In8P6AsSb (space group Pm), neutral In interstitial, 32-atom cell, from the pure elements by DFT-PBEsol (remark: doubtful) => E_f 2.6 eV
TaZr2S6 (space group C2/m), atomically thin sheet, 1 layer by rVV10 => E_f -1.4 eV/atom
ScBiO4 (space group P2/c) by r2SCAN-L (remark: doubtful) => hole conductivity effective mass (directional harmonic mean) 2.321 m₀
AgV2O6 (space group P-1), neutral vacant Ag site, 36-atom cell by DFT-PBEsol => theoretical maximum bandgap in the neighbourhood of the Fermi energy 1.237 eV, theoretical E_LUMO − E_HOMO 0.000 eV
CuInAl (space group Ima2) by vdW-DF => volume 19 Å³ per atom
Mn2Ge (space group I4/mmm), (001) facet, 6.1 Å film by DFT (r2SCAN) => DOS within ~0.2 eV of E_F 0.745 states/eV per atom, spin polarization around the Fermi energy 26.16 %, largest local magnetic moment (spin contribution) 3.189 Bohr magnetons
Zn2HgBeTe4 (space group I-4), neutral interstitial Cu atom, 32-atom cell by hybrid DFT (HSE06) => theoretical maximum bandgap in the neighbourhood of the Fermi energy 1.408 eV, theoretical E_LUMO − E_HOMO 0.000 eV
Ge2TiSiO8 (space group Pmmm) by SevenNet-0 (machine-learned potential) => bulk modulus K 221 GPa
GaIn3O6 (space group R-3), Sn at the Ga position (site 1 of 2), 1 in 4 by hybrid DFT (HSE06) (remark: doubtful: it includes the strain energy of another functional's geometry) => energy of substitution 2.0 eV
InAg2Y5 (space group I4/mcm), Hg at the In position, 1 in 4 by DFT (LDA) (remark: doubtful: it includes the strain energy of another functional's geometry) => energy of substitution 0.0 eV
Cu2CaBaSi2 (space group P-3m1), (11-20) facet, 4.1 Å film by DFT (r2SCAN) => DOS within ~0.2 eV of E_F 0.903 states/eV per atom
Ru3TiO8 (space group P2/m), neutral vacant O site (site 4 of 4), 48-atom cell, from the pure elements by hybrid DFT (HSE06) (remark: doubtful: it includes the strain energy of another functional's geometry) => E_f 4.3 eV
Rh3Ir (space group Pmmm) by DFT-PBEsol => DOS within ~0.4 eV of E_F 1.208 states/eV per atom
In3Ti3Sc (space group P6_3/m), (0001) facet, 11.7 Å film by r2SCAN+D3(BJ)-ATM => theoretical band gap 0.0 eV
PdK3H5 (space group P4/mbm), Ag at the K position (10-fold site), 1 in 12 by hybrid DFT (HSE06) => theoretical maximum bandgap in the neighbourhood of the Fermi energy 4.102 eV, theoretical E_LUMO − E_HOMO 4.102 eV
Ga4In4As3Sb5 (space group P1), neutral vacant Ga site (site 2 of 4), 32-atom cell, from the pure elements by DFT-PBEsol (remark: doubtful) => E_f 2.2 eV